DFT results

crystal, space group, system, theory, result
calcium chromium titanium oxide (Ca2CrTiO6), "P21/c, No. 14", -, r2SCAN+U, elastic constant (C46) 1.1 GPa
Ba2HfSe3S, Immm, -, r2SCAN+rVV10, "band centre from the valence band top (filled shells, S 3p) -2.57 eV"
LaPd4Bi4 intermetallic, "I4/m, No. 87", -, r2SCAN+rVV10, "electrons per atom (filled shells, La 5d) 2.0; band centre from the Fermi level (filled shells, La 5d) -2.75 eV; electrons per atom (filled shells, La 4f) 0.2; band centre from the Fermi level (filled shells, La 4f) -2.29 eV; electrons per atom (filled shells, Pd 4d) 9.3; band centre from the Fermi level (filled shells, Pd 4d) -3.28 eV"
Sr2MgIrO6, Fm-3m, -, r²SCAN, energy above hull 0.0 meV/atom; cohesive energy 5.26 eV/atom; density 6.62 g/cm³; formation energy with spin-orbit coupling -2.326 eV/atom
AgTe2F9, "P-1, No. 2", -, r²SCAN, energy above hull 0.0 meV/atom; cohesive energy 3.35 eV/atom; density 4.94 g/cm³; formation energy with spin-orbit coupling -2.062 eV/atom
manganese chromium nitride (MnCrN2), "I-42d, No. 122", -, r²SCAN, interband ε2 (0.5 eV) 19; interband ε2 (0.75 eV) 24; interband ε2 (1 eV) 22; interband ε2 (1.25 eV) 16; interband ε2 (1.5 eV) 19; interband ε2 (2 eV) 19
radium tin oxide (Ra2SnO4), "I4/mmm, No. 139", -, r2SCAN shifted to the HSE06 gap, refractive index at long wavelengths 1.98; electronic permittivity 3.91; refractive index at 589 nm 2.02; birefringence at long wavelengths 0.029; birefringence at 589 nm 0.033; Abbe number 33
CaMnAmTiO6, Pc, -, r2SCAN+U, formation energy -3.06 eV/atom
InSiP3, "Pnma, No. 62", -, r²SCAN, energy above hull 19 meV/atom; cohesive energy 3.67 eV/atom; density 3.82 g/cm³
Cu2HgSnTeSe3, Cm, -, HSE06, calculated band gap 0.29 eV
Sr3Mg2Cu4, C2/m, -, r²SCAN, field gradient Vzz (Mg) 2.07 ×10²¹ V/m²; field gradient's asymmetry (Mg) 0.23; quadrupole coupling size (Mg) 9.98 MHz; highest NQR line (Mg) 2.96 MHz
calcium lead selenide (Ca3PbSe4), "Cmmm, No. 65", -, r2SCAN+rVV10 shifted to the HSE06 gap, refractive index at long wavelengths 2.54; electronic permittivity 6.46; refractive index at 589 nm 2.73; birefringence at long wavelengths 0.018; birefringence at 589 nm 0.029; Abbe number 11
Sr6Bi2SbN, P21/c, -, r2SCAN+rVV10, "electrons per atom (filled shells, Bi 6s) 1.8; band centre from the valence band top (filled shells, Bi 6s) -9.73 eV; electrons per atom (filled shells, Bi 6p) 4.9; band centre from the valence band top (filled shells, Bi 6p) -1.17 eV; electrons per atom (filled shells, Sb 5s) 1.8; band centre from the valence band top (filled shells, Sb 5s) -7.89 eV"
Cr6AlSn, R-3, -, r²SCAN, resistivity times mean free path along worst axis 35.7 ×10⁻¹⁶ Ω m²
Ti2Ni2Rh intermetallic, "P4/mbm, No. 127", -, r²SCAN, formation energy -0.50 eV/atom
TaPd6Sn intermetallic, "P4/mmm, No. 123", 119Sn Mössbauer resonance, r²SCAN, isomer shift against CaSnO3 or SnO2 (Sn) 1.63 mm/s; quadrupole splitting (Sn) 0.02 mm/s
Rb4Ac3PuS8, R-3m, -, HSE06, calculated band gap 2.84 eV
barium vanadium nitride (BaVN2), "Cmce, No. 64", -, r2SCAN + spin-orbit coupling, valence spin splitting 0.00 meV; valence spin splitting coefficient α 0.00 eV Å; conduction spin splitting 0.00 meV; conduction spin splitting coefficient α 0.00 eV Å
barium iron boride (Ba2Fe3B5), "C2, No. 5", -, r²SCAN, formation energy 0.01 eV/atom
ZrNiCu4 intermetallic, "F-43m, No. 216", -, r²SCAN, field gradient Vzz (Zr) 0.00 ×10²¹ V/m²; field gradient Vzz (Ni) 0.00 ×10²¹ V/m²; field gradient Vzz (Cu) -2.77 ×10²¹ V/m²; field gradient's asymmetry (Cu) 0.00; quadrupole coupling size (Cu) 14.7 MHz; highest NQR line (Cu) 7.37 MHz
potassium strontium chromium oxide (KSrCrO4), "Pnma, No. 62", -, HSE06, calculated least direct gap 2.09 eV
Sr2Pd3AgSb4, P-4m2, -, r²SCAN, absorption of a small sphere in water (400 to 700 nm) 27 μm²/μm³; absorption of a small sphere in water (700 to 1350 nm) 6.5 μm²/μm³
alpha-NaTiO(PO4), -, -, r²SCAN, hole mass (at 15° from c) 3.1 m_e; hole mass (at 15° from the normal to the bc plane) 5.4 m_e; hole mass (along b) 7.8 m_e
MgNiCm2O6, "R-3, No. 148", -, r2SCAN+U, "electrons per atom (filled shells, O 2p) 4.9; band centre from the valence band top (filled shells, O 2p) -2.74 eV"
calcium rhodium gallium germanide (Ca2Rh4GaGe3), "P-4m2, No. 115", -, r²SCAN, mean Bader charge (Ca) 1.44 e; mean Bader charge (Rh) -0.85 e; mean Bader charge (Ga) 0.37 e; mean Bader charge (Ge) 0.05 e
SnHPO4, P21/c, -, r2SCAN+rVV10, bulk modulus 33 GPa
RbPaTe2Cl, "P21/m, No. 11", -, r2SCAN+rVV10, mean electron effective mass 20.00 m_e
LaScPd2Zn2, P-3m1, -, r²SCAN, absorption of a small sphere in water (400 to 700 nm) 24 μm²/μm³; absorption of a small sphere in water (700 to 1350 nm) 4.8 μm²/μm³
rhodium neptunium ruthenium oxide (RhNpRuO6), "P-31c, No. 163", -, r2SCAN shifted to the HSE06 gap, calculated onset above band gap 0.19 eV; onset of direct absorption at 10 per μm 2.21 eV; direct absorption at 589 nm 2.4 per μm; efficiency of an ideal solar cell 0.5 μm thick by direct absorption 25.4 %
Ba2P3, P21/c, -, r2SCAN+rVV10, formation energy -1.10 eV/atom
RbAuUSeS2, Cmcm, -, r2SCAN+rVV10, energy above hull 12 meV/atom; cohesive energy 4.56 eV/atom; density 6.84 g/cm³
Y3Rh8Cu intermetallic, "R3m, No. 160", -, r²SCAN, resistivity times mean free path along worst axis 15.2 ×10⁻¹⁶ Ω m²